* amorphous InGaZnO4 with a low mass density of 5.24 g cm⁻³, In atom (bonded to 5 O; 3.79 Å from the defect) at interstitial H (charge -1; as a hydroxyl; nearest metals In at 2.6 Å, In at 2.6 Å, Ga at 2.7 Å, Ga at 2.8 Å and In at 2.8 Å): DFT (r2SCAN) (remark: such values missed their lab check, which had only other elements; a learned potential made the glass; metals trap two of the electrons, and in HSE06 such forms are almost never as stable as charge +1) ¹¹⁵In quadrupolar coupling constant C_Q 222 MHz, asymmetry η_Q of the quadrupole coupling tensor 0.73